DFT results

| formula | symmetry | theory | calculated minimum vertical band gap [eV] |
|---|---|---|---|
| YGe2InTe5 | P3m1 | HSE06@PBE | 1.140 |
| thortveitite-type Cd2As2O7 | C2/m | revPBE+D3(BJ) | 1.926 |
| tetragonal Ba₃Si₂ | No. 96 | DFT-HSE06 | 0.936 |
| tetragonal lead zirconate titanate 50/50 | No. 123 | DFT-HSE06 | 3.588 |